First-principles data

When NH2NH on Rh(111) at an initial Cp coverage of 1.9 nm⁻² (1.57 nm² cell) is calculated with optB88-vdW//rev-vdW-DF2 (remark: the same calculation in rev-vdW-DF2 missed its lab check on clean surfaces; the clean surface's cell may differ in width), the ΔE_ads relative to the clean surface (positive = weaker adsorption) is 0.31 eV.
When a C atom (in C9H17N2Zr; bonded to 3 H, N and Zr) of the adsorbed product of the step O-H* + ZrCp(NMe2)3 → O-Zr(C5H5)(NMe2)2* + HNMe2 on hydroxyl-covered monoclinic HfO2(001) with a bridging OH density of 7.6 × 10¹⁴ cm⁻² (coverage 0.95 per nm²) is calculated with PBEsol ΔSCF on r2SCAN+rVV10 geometries (remark: not checked against measurements; the product may have lower forms), the XPS chemical shift of C 1s relative to carbon bonded to 3 H and N in gaseous cyclopentadienyl tris(dimethylamino)zirconium is 0.13 eV.
When the reaction Ru(CH2CHCHCH2)(PhEt)* → Ru(cyclo[C(CHCH3)CHCHCHCHCH])(CH2CHCHCH2)* + H* on Ru(0001) (PhEt: ethylbenzene) is calculated with optB88-vdW//rev-vdW-DF2 (remark: this method puts whole depositions too far uphill; a bond is so stretched that an adsorbate may be little more than its pieces; an adsorbate's ring lies on the surface, and has nearly left its metal), the ΔE_rxn (species adsorbed separately) is -0.91 eV.
When the product-side complex along the gas-phase abstraction path from RuCl2(CO)3 + SiCl3 to RuCl(CO)3 + SiCl4 (doublet) is calculated with r2SCAN-D4//ωB97X-D3(BJ) (remark: not checked against measurements), the ΔH_298 with respect to the isolated reactants is -157.6 kJ/mol.